First-principles data

Q: What does rev-vdW-DF2 give for the reaction CCHCHCHC(C)CHC* + O* → CCHC(C)CHCCHC* + OH* on Ru(10-11) (remark: this method missed its lab check)?
A: The activation barrier from reactants adsorbed at infinite separation is 1.42 eV.